rearranged form of amorphous SiO2 with free OH, then modified (added HF: 5.5 per nm²), recoil ejection of SiF2 from the surface, kick along the outward normal to the group SiF2 as a whole, which has 2 Si-O bonds to the surface and whose Si lies 2.10 Å below the highest atom, 1.45 nm² cell at 0 K, one trajectory after a recoil of 19.89 eV
functional: r2SCAN molecular dynamics
remark: a learned potential made the glass
net potential-energy increase ΔE$_p$ after 72.84 fs: 12.16 eV
net potential-energy increase ΔE$_p$ after 95.34 fs: 13.01 eV
net potential-energy increase ΔE$_p$ after 119.34 fs: 12.94 eV
net potential-energy increase ΔE$_p$ after 152.34 fs: 12.73 eV

a-HfO$_2$, initially bare, with O swapped for 2 Cl at 2.5 nm⁻², recoil ejection of HfCl from the surface, HfCl (bridging ligands included) given a 19.79 eV kick normal to and out of the surface, 3 Hf-O, 3 Hf-Cl and 1 Cl-Hf bonds to the surface, Hf lying 3.63 Å below the top atom, 1.19 nm² lateral cell, 0 K, one MD run
functional: r2SCAN molecular dynamics
remark: may be off, as the trajectory didn't conserve energy well; a learned potential made the glass
net potential-energy increase ΔE$_p$ after 13.94 fs: 2.48 eV
net potential-energy increase ΔE$_p$ after 25.82 fs: 5.14 eV
net potential-energy increase ΔE$_p$ after 40.99 fs: 7.57 eV
net potential-energy increase ΔE$_p$ after 58.67 fs: 9.22 eV
net potential-energy increase ΔE$_p$ after 79.24 fs: 10.22 eV
net potential-energy increase ΔE$_p$ after 103.26 fs: 10.91 eV

Cl-terminated Si(100)-(2×1) (one Cl per dimer atom), recoil ejection of SiCl from the surface, off-normal kick of 25° (from the outward normal, random open azimuth) applied to SiCl as a unit, 9.442 eV, 3 surface Si-Si bonds, Si depth 1.94 Å below the highest atom, 1.18 nm² cell, T = 0 K, single run
functional: r2SCAN molecular dynamics
net potential-energy increase ΔE$_p$ after 11.48 fs: 1.24 eV
net potential-energy increase ΔE$_p$ after 24.11 fs: 3.48 eV
net potential-energy increase ΔE$_p$ after 39.02 fs: 5.48 eV
net potential-energy increase ΔE$_p$ after 58.67 fs: 6.61 eV
net potential-energy increase ΔE$_p$ after 83.4 fs: 6.87 eV
net potential-energy increase ΔE$_p$ after 111.89 fs: 7.01 eV